First-principles data

DD-PBE0 on HSE06 geometries gives N on O's site next to Si on Zr's site in monoclinic ZrO2 (P21/c) (charge +2, spin 1/2, on the O site with 3 Zr at a mean 2.09 Å, about C1 symmetry, nucleus: Zr with 6 O at 2.05 to 2.28 Å and 1 N at 2.24 Å, 2.24 Å from the atom with the most spin) (remark: the isotropic part lacks core polarization) an axial hyperfine parameter b of ⁹¹Zr (defined by A∥ = a + 2b) of 0.59 MHz.